Calculated properties

Formula; Symmetry; Functional; Result
Ga₄In₃AgSr₂; #115; r²SCAN; avg. Im ε_inter for λ from 800 to 2500 nm 29
ZnNbTa; #65; r²SCAN; "L* value 80; CIELAB a* (+ red, − green) 1; b* (CIELAB color) 0.00; chroma in the CIE L*a*b* colour space 1"
BiYO₂I₂; #99; r2SCAN+rVV10 shifted to the HSE06 gap; "photon energy hν at the 1 per micron onset of direct absorption 3.14 eV; calculated absorption edge offset above Eg 0.49 eV; photon energy hν at the 10 per micron onset of direct absorption 4.11 eV; direct optical absorption coefficient α at λ = 589 nm 0.00 per μm; ideal PCE at 0.5 μm absorber thickness (direct transitions only) 2.6 %"
HgAg₂GeSe₄; #121; HSE06; calculated Eg 0.5 eV
Ti4C2P; Cmcm; r²SCAN; ρ × λ (worst axis) 33.2 ×10⁻¹⁶ Ω m²
CuTa₅; #12; r²SCAN; "elastic stiffness C44 81.0 GPa; elastic stiffness C55 65.8 GPa; elastic stiffness C66 76.7 GPa; elastic stiffness C15 -10.5 GPa; elastic stiffness C25 6.2 GPa; elastic stiffness C35 11.7 GPa"
Bi₂LaIO₈; #65; r²SCAN; "hole effective mass along a 0.69 mₑ; mh* along c 1.1 mₑ; hole effective mass along the b axis 1.3 mₑ"
SnPt; #62; r²SCAN; "Re(ε) at 633 nm 3.5; imaginary part of the dielectric constant at a wavelength of 633 nm 29"
PtRh₂W; #139; r²SCAN; "unscreened free-carrier plasma energy ħω_p 5.09 eV; lowest of the three principal unscreened plasma energies 4.82 eV; solar absorptance at zero transmittance 35 %; light transmittance τv of a 10 nm layer 9 %; width of the hyperbolic frequency range 0.00 eV; avg. Im ε_inter for λ from 800 to 2500 nm 49"
Ga₂Ba₄O; #11; r2SCAN+rVV10; "Ba 5p electron count per atom (filled states) 5.9; centroid of the occupied Ba 5p PDOS (EF = 0) -14.07 eV; Ga 4s electron count per atom (filled states) 1.5; centroid of the occupied Ga 4s PDOS (EF = 0) -5.56 eV; Ga 4p electron count per atom (filled states) 2.9; centroid of the occupied Ga 4p PDOS (EF = 0) -0.97 eV"
InTeI; P21/c; r2SCAN+rVV10; "calculated minimum direct energy gap 1.96 eV; calculated Eg^SOC 1.69 eV"
Ni₅Sr₂Ge₄; #12; r²SCAN; "elastic stiffness C44 56.1 GPa; elastic stiffness C55 27.5 GPa; elastic stiffness C66 26.2 GPa; elastic stiffness C15 5.2 GPa; elastic stiffness C25 -3.5 GPa; elastic stiffness C35 20.7 GPa"
PtIr₄Ca₂B₄; #69; r²SCAN; "R(450 nm) 44 %; R(550 nm) 51 %; R(633 nm) 57 %; R(650 nm) 58 %"
NbZr₃O; #221; r²SCAN; "mean Bader charge on zirconium atoms 0.93 e; mean Bader charge on niobium atoms -1.24 e; mean Bader charge on oxygen atoms -1.55 e"
Zr₅Ge₃Si; #193; r²SCAN; "minimum zirconium–silicon bond distance d_min 2.64 Å; minimum zirconium–germanium bond distance d_min 2.82 Å; shortest Zr–Zr distance 2.85 Å"
Ga₂CoCa₂; #12; r²SCAN; "elastic stiffness C11 56.2 GPa; elastic stiffness C12 36.8 GPa; elastic stiffness C13 20.4 GPa; elastic stiffness C22 96.2 GPa; elastic stiffness C23 25.4 GPa; elastic stiffness C33 108 GPa"
PuCa₂SrO₆; #146; r²SCAN; "minimum plutonium–oxygen bond distance d_min 2.06 Å; minimum calcium–oxygen bond distance d_min 2.29 Å; minimum strontium–oxygen bond distance d_min 2.42 Å"
Mg5Pd4In; P4/mmm; r²SCAN; "Pd 4d electron count per atom (filled states) 9.7; centroid of the occupied Pd 4d PDOS (EF = 0) -3.28 eV; In 5s electron count per atom (filled states) 1.4; centroid of the occupied In 5s PDOS (EF = 0) -5.49 eV; In 5p electron count per atom (filled states) 2.8; centroid of the occupied In 5p PDOS (EF = 0) -2.98 eV"
PdFr₂As₂; #63; HSE06; calculated Eg 1.3 eV
PtIr₂Mg₃YLa₂; #38; r²SCAN; volume 22 Å3/atom
C₁₄H₁₄Cl₂CuN₂O; #4; HSE06; calculated minimum direct energy gap 3.31 eV
YPt5Sn2; Immm; r²SCAN; "Sn 5p electron count per atom (filled states) 2.5; centroid of the occupied Sn 5p PDOS (EF = 0) -4.18 eV"
SrFeBP₂O₁₀H₂; #15; r2SCAN+U; "hole mass 7° off [101̄] 4.5 mₑ; [101] hole mass 7.9 mₑ; hole effective mass along the b axis 10 mₑ"
Al₂Cu₂Ni₂TiHf; #115; r²SCAN; "PDOS(EF) of hafnium 5d orbitals per eV per atom of Hf 0.70; PDOS(EF) of titanium 3d orbitals per eV per atom of Ti 0.81; PDOS(EF) of nickel 3d orbitals per eV per atom of Ni 0.45; PDOS(EF) of copper 3d orbitals per eV per atom of Cu 0.15; PDOS(EF) of aluminum 3p orbitals per eV per atom of Al 0.25"